DFT results

r2SCAN run on 4H-SiC [P63mc], Mn on C's site, on the 2a site with 4 Si neighbours at a mean 1.89 Å finished: shortest Mn–Si bond length, q = -1 = 2.04 Å, Mn displacement from the ideal lattice site, charge state -1 = 1.11 Å